Simulation summary

Task: estimate the optB88-vdW//rev-vdW-DF2 result for (CH3)2NNH2 adsorbed on Mo(110) with an I precoverage of 5.3 nm⁻² (1.12 nm² cell) (remark: the same calculation in rev-vdW-DF2 missed its lab check on clean surfaces).
Answer: ΔE_ads (negative for stable adsorption) -1.01 eV and adsorption energy penalty vs. the clean surface (positive = weaker binding) 0.79 eV

Task: estimate the RPBE//rev-vdW-DF2 result for an adlayer of IrCp on Ir(100) (1.19 nm² cell) (remark: not checked against measurements; a forced packing, past saturation).
Answer: adsorbate formation energy averaged over the layer, 5.0 nm⁻², with chemical potentials set by Ir(s), CH4(g) and H2(g) 7.42 eV

Task: estimate the HSE06 result for a lead dopant on a zinc site in zinc-blende ZnTe (with the pure elements as reservoirs) (remark: not checked against measurements).
Answer: E_form (EF at midgap) 1.90 eV, preferred defect charge q with the electron chemical potential at mid-gap 0.00 e, E_f(q = +2, EF = E_VBM) 1.08 eV, E_f(q = +1, EF = E_VBM) 1.25 eV and E_f(q = 0, EF = E_VBM) 1.90 eV

Q: What does r2SCAN-D4/SMD//B3LYP-D4 give for the aqueous oxidation of the Si-P bond of Si(OH)3-PH2 (a cluster model of phosphorus-doped silicon) by H2O2 (3 further explicit waters, etchant at 1 mol/L, an alternative to the lowest path found, multistep oxidation) (remark: this method missed its lab check)?
A: The free energy of activation ΔG_act (25 °C, max. rise from reactants or any prior minimum) is 56.6 kJ mol⁻¹.

Q: What does transition-state theory on HSE06-D3(BJ)//r2SCAN+rVV10 give for the reaction O-H* + InMe3 → O-InMe2* + CH4 (first ligand exchange) on Si0.5Ge0.5(100) with OH on the Si end and H on the Ge end of every dimer, alternating sides along the dimer row (1.22 nm² cell) (remark: r2SCAN+rVV10 missed its lab check on barriers; one random arrangement of the alloy)?
A: The log10 of the reaction rate per free site in s⁻¹ from the gas at 1 Torr and 100 °C is 2.9, the log10 of the reaction rate per free site in s⁻¹ from the gas at 1 Torr and 200 °C is 2.1, the log10 of the reaction rate per free site in s⁻¹ from the gas at 1 Torr and 300 °C is 1.6, the log10 of the reaction rate per free site in s⁻¹ from the gas at 1 Torr and 400 °C is 1.3, the log10 of the surface reaction rate constant in s⁻¹, starting from the adsorbed state, at 100 °C is 3.2 and the log10 of the surface reaction rate constant in s⁻¹, starting from the adsorbed state, at 200 °C is 5.3.

Task: estimate the HSE06 result for an osmium dopant on a gallium site in β-Ga2O3 [C2/m] (on the Ga site with 6 O neighbours at a mean 2.00 Å, net spin 2 μB at charge +1 and 1 μB at charge 0) (remark: the host also self-traps holes; such energies were too low in their lab check).
Answer: vertical emission energy for radiative capture of a hole by the defect in charge state 0 2.58 eV and vertical valence-band-to-defect transition energy, initial charge +1 4.19 eV

Q: What does r2SCAN give for C on B's site next to S on N's site in BN [F-43m] (in its lowest form at each charge) (remark: the pair may not be bound; not checked against measurements)?
A: The relaxation volume for q = +2, EF at the VBM is 8.7 Å^3, the relaxation volume ΔV_rel of the +2 charge state, Fermi energy at the conduction band edge is 9.7 Å^3, the linear strain dependence of the formation energy under in-plane biaxial tension on (001), defect charge +2, Fermi level pinned at the valence band edge is -333 meV/% and the slope of defect formation energy vs. tensile strain, uniaxial stress along [110], charge +2, Fermi level at the valence band edge is -168 meV/%.

Q: What does r2SCAN on HSE06 geometries give for a ruthenium dopant on a gallium site in wurtzite GaN [P6_3mc] (charge -1, spin 2, about Cs symmetry, nucleus: Ga with 4 N at 1.95 Å, 5.22 Å from the atom with the most spin) (remark: the ground state is unsure; the isotropic part lacks core polarization; in a test radical the isotropic part was over 25% off the all-electron value)?
A: The A_iso(⁶⁹Ga) is 6.79 MHz and the dipolar hyperfine coupling T(⁶⁹Ga) (A∥ = A_iso + 2T) is 0.41 MHz.

Q: What does a mean-field microkinetic model on optB88-vdW//rev-vdW-DF2 (worse than guessing on published processes) give for thermal ALD cycle Ni(CO)4/purge/1,3-cyclohexadiene/purge for Ni growth on Ni(111) (doses: 10 Pa for 2 s then 100 Pa for 10 s, with 5 s purges, chd: 1,3-cyclohexadiene) (remark: this model missed its lab check; the model has no sink for the precursor's carbon, so any that stays limits growth; unlimited, CVD-like growth from an endless supply of gas, with solid C favoured)?
A: The net areal density of Ni atoms added per cycle at 200 °C is 5400 atoms/nm², the net areal density of Ni atoms added per cycle at 300 °C is 160000 atoms/nm² and the net areal density of Ni atoms added per cycle at 400 °C is 160000 atoms/nm².

Q: What does PBEsol + harmonic transition-state theory on rescaled r2SCAN geometries and vibrations give for migration of the bromine interstitial in Pt [Fm-3m] (under 1 bar each of HBr and H2, as if the solution stayed dilute and no compound formed) (remark: not checked against measurements; run without spin, though r2SCAN would give the crystal moments; the small cell strains the interstitial, raising its energy; the small cell strains the saddle, raising its energy)?
A: The log10 permeability in atoms/(m·s) at 100 °C is -90.6, the log10 permeability in atoms/(m·s) at 400 °C is -42.6 and the log10 permeability in atoms/(m·s) at 800 °C is -20.3.

Task: estimate the HSE06 result for Ta on Zr's site next to Y on Zr's site in monoclinic ZrO2 [P21/c] (charge +1, spin 1/2, about C1 symmetry).
Answer: summed spin population Σρ(O) 1.04 electrons, summed spin population Σρ(Ta) 0.00 electrons, summed spin population Σρ(Y) -0.01 electrons and summed spin population Σρ(Zr) -0.04 electrons

Task: estimate the r2SCAN+rVV10//rev-vdW-DF2 result for the NbSi2(10-12) surface reaction SiHCl3* → SiCl3* + H* (Si-terminated slab, 13.7 at./nm² of preadsorbed Si) (1.53 nm² cell) (remark: the same calculation in rev-vdW-DF2 missed its lab check on clean surfaces' barriers; the layer has a lower arrangement that the search missed; the surface itself rearranges).
Answer: forward activation barrier from the adsorbed reactant 0.70 eV and transition-state level on the energy profile, with the gas-phase reactant as zero 0.22 eV

Q: What does LAK + Landauer transport give for the Σ5 (670)/(9-20)[001] asymmetric tilt grain boundary in fcc Rh (remark: the same calculation in r2SCAN missed its lab check)?
A: The Sharvin-corrected specific resistance is 0.430 fΩ m², the 1 − T̄ for electrons incident from the (670) grain (T̄ = mean transmission probability) is 50.0 %, the 1 − T̄ for electrons incident from the (9-20) grain (T̄ = mean transmission probability) is 50.9 % and the ballistic Landauer conductance per unit area is 1.175 ×10¹⁵ S/m².

Q: What does DD-PBE0 on r2SCAN+rVV10 geometries give for perovskite BaTiO3:Ca,Zr (4 Ca_Ba + 4 Zr_Ti per 8 f.u.) (one quasi-random cell, stress-free, space group P1) (remark: not checked against measurements)?
A: The calculated bandgap is 4.35 eV.

Task: estimate the HSE06 ΔSCF on r2SCAN geometries result for an O atom (neighbours Ga at 1.98 Å (which has 4 O), Ga at 2.08 Å (5 O), In at 2.24 Å (5 O), In at 2.29 Å (5 O); 2.19 Å from the defect) at an O vacancy (charge +2; the missing O was bonded to 2 In and 1 Ga; nearest metals In at 2.3 Å, Ga at 2.3 Å, In at 2.4 Å, Ga at 3.2 Å and In at 3.4 Å) in non-crystalline In-Ga oxide of metal composition In:Ga = 3:1 (remark: not checked against measurements; a learned potential made the glass; includes a lasting rearrangement of the glass; without the cell's charged background, about 0.2 eV higher per unit of positive charge).
Answer: ΔBE(O 1s) relative to the O mean in the defect-free film 0.61 eV

Task: estimate the r2SCAN result for the 17 O atoms (those within 4 Å of the defect) at an O vacancy with one H 3.4 Å away (charge -1; as H on metal; the missing O was bonded to 1 Ga and 3 Zn; the metals nearest to the vacant site are Zn at 1.5 Å, Ga at 1.6 Å, Zn at 2.8 Å, Zn at 3.3 Å and Zn at 3.4 Å) in amorphous In-Ga-Zn oxide (In:Ga:Zn = 1:1:2) (remark: not checked against measurements; a learned potential made the glass; metals trap two of the electrons, and in HSE06 such forms are almost never as stable as charge +1; without the cell's charged background, about 0.2 eV higher per unit of positive charge).
Answer: average O 1s XPS binding-energy shift (initial-state approximation, referenced to the same atoms without the defect) 0.00 eV